{"compound": "one Co adatom at the A step of Ag(111), the step with a square microfacet", "method": "RPBE", "ΔE(terrace → step foot) [eV]": -0.554}